DFT results

crystal; case; functional; remark; shortest Mo(adsorbate)–Mo(surface) bond length [angstrom]; shortest Cl-Mo distance (adsorbate Cl, surface Mo) [angstrom]; shortest O-Mo distance (adsorbate O, surface Mo) [angstrom]; length of the longest Mo-Cl bond within the adsorbed species [angstrom]; length of the Mo–O bond in the adsorbed state [angstrom]
MoOCl3 adsorbed on Mo(110) precovered with 10.7 CO per nm²; 1.12 nm² cell; rev-vdW-DF2; "an adsorbed state may be short-lived; it may split as it lands"; 2.76; 2.49; 2.01; 2.49; 1.93